First-principles data

Calculations on neutral Mo on the Si site (next to 4 Mo, 2 Si and 4 Ta) in Ta2WMo2Si3 in #15 (cell size N_atoms = 32) with DFT (PBEsol) yield a density of states within about 0.4 eV of the Fermi level of 0.572 states/eV per atom.